{"compound": "Sc5Si6Y5", "space_group": "Amm2", "method": "r2SCAN", "plasma frequency [eV]": 1.80, "rms Fermi velocity ⟨v_F²⟩^(1/2) [×10⁵ m/s]": 2.16, "ρλ [×10⁻¹⁶ Ω m²]": 36.6, "lowest Drude plasma frequency [eV]": 1.69, "maximum plasma energy ħω_p [eV]": 1.88, "ρλ product along the best axis [×10⁻¹⁶ Ω m²]": 31.6}
{"compound": "CaGe2IrRh", "space_group": "I-4m2", "method": "r2SCAN", "plasma frequency [eV]": 4.37, "rms Fermi velocity ⟨v_F²⟩^(1/2) [×10⁵ m/s]": 7.18, "ρλ [×10⁻¹⁶ Ω m²]": 18.9, "lowest Drude plasma frequency [eV]": 3.84, "maximum plasma energy ħω_p [eV]": 5.28, "ρλ product along the best axis [×10⁻¹⁶ Ω m²]": 14.4}
{"compound": "AlRuSc", "space_group": "I4mm", "method": "r2SCAN", "plasma frequency [eV]": 0.52, "rms Fermi velocity ⟨v_F²⟩^(1/2) [×10⁵ m/s]": 2.03, "ρλ [×10⁻¹⁶ Ω m²]": 404, "lowest Drude plasma frequency [eV]": 0.44, "maximum plasma energy ħω_p [eV]": 0.64, "ρλ product along the best axis [×10⁻¹⁶ Ω m²]": 304}
{"compound": "AsAuTe", "space_group": "Cm", "method": "r²SCAN+rVV10", "plasma frequency [eV]": 5.33, "rms Fermi velocity ⟨v_F²⟩^(1/2) [×10⁵ m/s]": 9.15, "ρλ [×10⁻¹⁶ Ω m²]": 17.2, "lowest Drude plasma frequency [eV]": 4.10, "maximum plasma energy ħω_p [eV]": 6.09, "ρλ product along the best axis [×10⁻¹⁶ Ω m²]": 14.9}
{"compound": "Sc5RhAg4", "space_group": "P4/mmm", "method": "r2SCAN", "plasma frequency [eV]": 4.90, "rms Fermi velocity ⟨v_F²⟩^(1/2) [×10⁵ m/s]": 5.13, "ρλ [×10⁻¹⁶ Ω m²]": 10.9, "lowest Drude plasma frequency [eV]": 4.20, "maximum plasma energy ħω_p [eV]": 5.21, "ρλ product along the best axis [×10⁻¹⁶ Ω m²]": 9.85}
{"compound": "CuGa3Hf3", "space_group": "C2/m", "method": "r2SCAN", "plasma frequency [eV]": 2.84, "rms Fermi velocity ⟨v_F²⟩^(1/2) [×10⁵ m/s]": 2.91, "ρλ [×10⁻¹⁶ Ω m²]": 19.7, "lowest Drude plasma frequency [eV]": 2.71, "maximum plasma energy ħω_p [eV]": 3.06, "ρλ product along the best axis [×10⁻¹⁶ Ω m²]": 16.4}
{"compound": "Ca2Cu3Ga4Si", "space_group": "P-4m2", "method": "r2SCAN", "plasma frequency [eV]": 5.45, "rms Fermi velocity ⟨v_F²⟩^(1/2) [×10⁵ m/s]": 7.58, "ρλ [×10⁻¹⁶ Ω m²]": 13.1, "lowest Drude plasma frequency [eV]": 4.22, "maximum plasma energy ħω_p [eV]": 5.97, "ρλ product along the best axis [×10⁻¹⁶ Ω m²]": 11.0}
{"compound": "Sn3Sr2Zn6", "space_group": "P-62m", "method": "r2SCAN", "plasma frequency [eV]": 2.89, "rms Fermi velocity ⟨v_F²⟩^(1/2) [×10⁵ m/s]": 6.13, "ρλ [×10⁻¹⁶ Ω m²]": 37.9, "lowest Drude plasma frequency [eV]": 2.00, "maximum plasma energy ħω_p [eV]": 4.13, "ρλ product along the best axis [×10⁻¹⁶ Ω m²]": 19.1}
{"compound": "Ag2Cl9Rb3Sn", "space_group": "P-3m1", "method": "r²SCAN+rVV10", "plasma frequency [eV]": 0.46, "rms Fermi velocity ⟨v_F²⟩^(1/2) [×10⁵ m/s]": 2.13, "ρλ [×10⁻¹⁶ Ω m²]": 587, "lowest Drude plasma frequency [eV]": 0.40, "maximum plasma energy ħω_p [eV]": 0.49, "ρλ product along the best axis [×10⁻¹⁶ Ω m²]": 535}
{"compound": "Y5Ru4Zn", "space_group": "P4/mmm", "method": "r2SCAN", "plasma frequency [eV]": 5.42, "rms Fermi velocity ⟨v_F²⟩^(1/2) [×10⁵ m/s]": 5.70, "ρλ [×10⁻¹⁶ Ω m²]": 10.2, "lowest Drude plasma frequency [eV]": 5.10, "maximum plasma energy ħω_p [eV]": 5.58, "ρλ product along the best axis [×10⁻¹⁶ Ω m²]": 9.69}
{"compound": "Bi6La5Sr", "space_group": "C2/m", "method": "r²SCAN+rVV10", "plasma frequency [eV]": 2.32, "rms Fermi velocity ⟨v_F²⟩^(1/2) [×10⁵ m/s]": 4.47, "ρλ [×10⁻¹⁶ Ω m²]": 44.3, "lowest Drude plasma frequency [eV]": 2.29, "maximum plasma energy ħω_p [eV]": 2.35, "ρλ product along the best axis [×10⁻¹⁶ Ω m²]": 43.0}
{"compound": "Ti4Cr2Zn3C3", "space_group": "C2/c", "method": "r2SCAN", "plasma frequency [eV]": 1.50, "rms Fermi velocity ⟨v_F²⟩^(1/2) [×10⁵ m/s]": 1.68, "ρλ [×10⁻¹⁶ Ω m²]": 43.2, "lowest Drude plasma frequency [eV]": 0.96, "maximum plasma energy ħω_p [eV]": 1.71, "ρλ product along the best axis [×10⁻¹⁶ Ω m²]": 36.2}